Calculated properties

clean In0.5Ga0.5As(110) with adsorbed Cl2, coverage 0.69 per nm², reacted: split into Cl (on In) and Cl (on As), 1 Cl-Cl bond opened by ωB97M-V//r²SCAN+rVV10 (remark: the same calculation in r2SCAN+rVV10 missed its lab check; the alloy is an ordered stand-in; other products may be lower) => reactive adsorption energy relative to the gas-phase molecule (negative = exothermic) -3.36 eV
a-In-Zn-O (cation ratio In:Zn = 1:3), Zn atom (bonded to 4 O; 2.38 Å from the defect) at interstitial H (charge +1; as a hydroxyl; nearest metals Zn at 2.4 Å, Zn at 2.5 Å, Zn at 2.7 Å, In at 2.8 Å and Zn at 3.0 Å) by r²SCAN (remark: not checked against measurements; a learned potential made the glass; without the cell's charged background, about 0.2 eV higher per unit of positive charge; with the core hole its sign may differ) => Zn 1s BE shift (initial state only) vs. mean Zn BE of the defect-free film -0.02 eV, initial-state ΔBE(Zn 1s) vs. the same atom without the defect 0.30 eV
exchange reaction AlHF2(g) + SiH4(g) → AlH2F(g) + SiH3F(g) by PBE0-D3(BJ)//ωB97X-D3(BJ) (remark: not checked against measurements) => 298 K reaction enthalpy 62.5 kJ/mol
a-In-Ga-O (cation ratio In:Ga = 1:1), Ga atom (bonded to 4 O; 3.66 Å from the defect) at an O vacancy holding one H (charge +1; as H on metal; the missing O was bonded to 3 Ga; nearest metals Ga at 1.7 Å, Ga at 2.0 Å, Ga at 2.3 Å, Ga at 3.3 Å and In at 3.5 Å) by LAK on r²SCAN geometries (remark: such values missed their lab check; a learned potential made the glass) => quadrupole interaction constant C_Q of the ⁷¹Ga nucleus 13.1 MHz
anatase TiO2 in I41/amd, Y on Ti's site next to interstitial H, charge +1, spin 1/2, about Cs symmetry, nucleus: O with 3 Ti at 1.92 to 2.00 Å, 2.67 Å from the atom with the most spin, mean of 2 alike by r²SCAN on HSE06 geometries (remark: a lower, rearranged state exists; the sign means little, as η is near 1) => ¹⁷O NQCC 1.05 MHz
a Si vacancy near the interface of SiO2 on Si0.75Ge0.25(001) strained to Si, 3.5 Å into the Si0.75Ge0.25 from interface 1, at a site bonded to 1 Ge + 3 Si, Fermi level at the VBM of Si0.75Ge0.25, against Si by r²SCAN (remark: one site in one model; the defect moves or rebonds away from this site; not checked against measurements) => ΔHf (q = +2) 4.32 eV
wurtzite AlN in P63mc, Zn on the Al site next to Li on the Al site, charge 0, spin 3/2, about Cs symmetry, nucleus: Al with 4 N at 1.86 to 1.89 Å, 3.82 Å from the atom with the most spin, mean of 2 alike by HSE06 (remark: the isotropic part lacks core polarization) => smallest-magnitude principal value of the ²⁷Al hyperfine tensor -8.20 MHz, ²⁷Al principal hyperfine constant Aii (middle in magnitude) -9.11 MHz, largest-magnitude principal value of the ²⁷Al hyperfine tensor -9.21 MHz
β-Ga2O3, Rh on the Ga site, charge +1, spin 1/2, on the Ga site with 6 O at a mean 2.00 Å, about Cs symmetry, nucleus: O with 3 Ga at 1.90 to 2.13 Å and 1 Rh at 1.98 Å, 1.98 Å from the atom with the most spin by r²SCAN on HSE06 geometries => local spin population from Voronoi analysis 0.024 electrons